First-principles data

crystal, symmetry, case, functional, remark, result
ScNbO₄(110) [P2/c]/AlSb(110) [F-43m] interface, -, -, r2SCAN+rVV10 with HSE06 band edges, -, VBO (ScNbO₄ relative to AlSb) -3.71 eV; CBO (ScNbO₄ relative to AlSb) -0.131 eV
GaP(100) [F-43m]/Sr₂TiO₄(001) [I4/mmm] interface, -, -, r2SCAN+rVV10 with HSE06 band edges, -, VBO (GaP relative to Sr₂TiO₄) 2.48 eV; CBO (GaP relative to Sr₂TiO₄) 1.16 eV
monolayer α-In2Se3 (tetrahedral In down) on PtTe, -, -, r2SCAN+rVV10, -, unrelaxed separation energy per unit area 0.313 J/m^2; interfacial separation d_int 3.26 angstrom; contact work function 4.77 eV; vacuum level shift on adding the 2D layer 1.30 eV
Fm-3m Mg2Ge(111) on Pnma InSbS3(001), -, -, r2SCAN+rVV10, -, ideal work of separation 0.481 J/m^2; minimum atom–atom distance between film and substrate 2.48 angstrom; dipole potential step across the interface -1.22 eV
R-3 La4Ti3O12(01-12) on P42/mnm TiO2(101), -, -, r2SCAN+rVV10 with HSE06 band edges, -, VBO (La₄Ti₃O₁₂ relative to TiO₂) -0.525 eV; CBO (La₄Ti₃O₁₂ relative to TiO₂) 0.596 eV
film of FeNi(101) [P4/mmm] on LaS(100) [Fm-3m], -, -, r2SCAN+rVV10, -, ideal work of separation 2.18 J/m^2; minimum atom–atom distance between film and substrate 2.49 angstrom; junction contact potential 2.94 eV
Y6CN2, C2/m, -, DFT-r2SCAN, -, maximum local moment m_max 0.14 Bohr magnetons; magnetisation μ_0M 0.00 T; magnitude of the spin polarization at the Fermi level 0.00 %
RhZr electrode on a-Al₂O₃, -, -, DFT-r2SCAN, a learned potential made the glass; this method failed a lab check: effective work function on HfO₂, eWF 3.81 eV
Fm-3m Pt(100) on Pm-3m PbTiO3(100), -, -, r2SCAN+rVV10, this method failed a lab check: work of separation, ideal work of separation 1.95 J/m^2
rhombohedral trifluoride-type AlF₃(01−12)/Ni(111) interface, -, -, r2SCAN+rVV10, this method failed a lab check: a work of adhesion's change between two substrates, ideal work of separation 0.450 J/m^2; adhesion energy W_ad (capped at twice the metal's surface energy) 0.452 J/m^2; equilibrium wetting angle θ_eq 145 degrees
film of TmTl(110) [Pm-3m] on CdZnTe₂(100) [P-4m2] [zincblende (110)], -, -, r2SCAN+rVV10 with HSE06 band edges, this method failed a lab check: a barrier's change between two metals on one substrate; 4f levels left out, n-type Schottky barrier 0.322 eV; p-type Schottky barrier 1.21 eV
P4/n SrBr2(100) on Fd-3m Ge(111), -, -, r2SCAN+rVV10 with HSE06 band edges, -, VBO (SrBr₂ relative to Ge) -2.89 eV; CBO (SrBr₂ relative to Ge) 1.94 eV
P-4m2 AlGaAs2(100) [zincblende (110)] on Pm-3m SrTiO3(110), -, -, r2SCAN+rVV10 with HSE06 band edges, -, VBO (AlGaAs₂ relative to SrTiO₃) 3.15 eV; CBO (AlGaAs₂ relative to SrTiO₃) 1.57 eV
Sb(0001) on MgO(110) (rock salt structure), -, -, r2SCAN+rVV10 with HSE06 band edges, -, n-type Schottky barrier 4.00 eV
"SnSe₂(0001) [P-3m1]/SnO₂(110) [P4₂/mnm] interface, coincidence cell 2", -, -, r2SCAN+rVV10 with HSE06 band edges, -, VBO (SnSe₂ relative to SnO₂) 2.46 eV; CBO (SnSe₂ relative to SnO₂) 0.873 eV
orthorhombic perovskite-type LaScO₃(001)/TiN(001) interface, -, -, r2SCAN+rVV10, this method failed a lab check: a work of adhesion's change between two substrates, ideal work of separation 1.14 J/m^2; adhesion energy W_ad (capped at twice the metal's surface energy) 1.14 J/m^2; equilibrium wetting angle θ_eq 111 degrees
TiS₃(10-1) [P2₁/m]/ZnF₂(110) [P4₂/mnm] interface, -, -, r2SCAN+rVV10 with HSE06 band edges, -, VBO (TiS₃ relative to ZnF₂) 4.84 eV; CBO (TiS₃ relative to ZnF₂) -0.223 eV
"SrO₂(001) [I4/mmm]/C(100) [Fd-3m] interface, coincidence cell 2", -, -, r2SCAN+rVV10 with HSE06 band edges, -, VBO (SrO₂ relative to C) 1.12 eV; CBO (SrO₂ relative to C) 0.519 eV
"MgS/Al₀.₆₈₇₅Ga₀.₃₁₂₅As, pseudomorphic on Ge(110)", -, -, HSE06 + SOC, -, VBO (MgS relative to Al₀.₆₈₇₅Ga₀.₃₁₂₅As) -2.49 eV; computed energy gap of MgS 4.53 eV; computed energy gap of Al₀.₆₈₇₅Ga₀.₃₁₂₅As 1.95 eV
film of Hf(0001) [P6₃/mmc] on Dy₂O₃(110) [Ia-3], -, -, r2SCAN+rVV10, this method failed a lab check: work of separation, ideal work of separation 1.82 J/m^2
film of Al(110) [Fm-3m] on La₂Hf₂O₇(110) [Fd-3m], -, -, r2SCAN+rVV10, this method failed a lab check: work of separation, ideal work of separation 0.991 J/m^2
P-4m2 AlInAs2(100) [zincblende (110)] on Pbca ZnAs(001), -, -, r2SCAN+rVV10, -, ideal work of separation 0.911 J/m^2; minimum atom–atom distance between film and substrate 2.43 angstrom; dipole potential step across the interface 0.112 eV
film of SrTl(110) [Pm-3m] on NaMgF₃(010) [Pnma], -, -, r2SCAN+rVV10 with HSE06 band edges, this method failed a lab check: a barrier's change between two metals on one substrate, n-type Schottky barrier 2.08 eV; p-type Schottky barrier 7.53 eV
Fm-3m Al(110) on P63/mmc RhTe(10-10), -, -, r2SCAN+rVV10, -, ideal work of separation 1.67 J/m^2; minimum atom–atom distance between film and substrate 2.45 angstrom; junction contact potential -0.548 eV
monoclinic ordered Hf₀.₇₅Zr₀.₂₅O₂, No. 3, (111) face, DFT-r2SCAN, -, surface energy 1.46 J/m^2
L12 Fe₃Ge, -, -, DFT-r2SCAN, -, K_0 170 GPa
Pm-3m PrHg(110) on P4/mbm Hf3Ge2(100), -, -, r2SCAN+rVV10, -, ideal work of separation 2.38 J/m^2; minimum atom–atom distance between film and substrate 2.70 angstrom; junction contact potential -0.133 eV
a-Nd₀.₆Hf₀.₄O₁.₇ gate dielectric on 4H-SiC, -, -, dielectric-dependent PBE0, a learned potential made the glass; 4f levels left out, computed E_g of the dielectric 5.71 eV
film of LuPd(110) [Pm-3m] on CaF₂(111) [Fm-3m], -, -, r2SCAN+rVV10, this method failed a lab check: work of separation, ideal work of separation 0.969 J/m^2
"film of CrB(010) [Cmcm] on Te₂SO₇(010) [Pmn2₁], coincidence cell 2", -, -, r2SCAN+rVV10, this method failed a lab check: work of separation, ideal work of separation 1.62 J/m^2
rhombohedral Bi₂SeS₂, No. 166, (0001) face, r2SCAN+D4, -, E_vac − E_VBM 6.44 eV
Pm-3m FeNi3(100) on P4/mbm Hf3Si2(100), -, -, r2SCAN+rVV10, -, ideal work of separation 4.55 J/m^2; minimum atom–atom distance between film and substrate 2.27 angstrom; junction contact potential 0.575 eV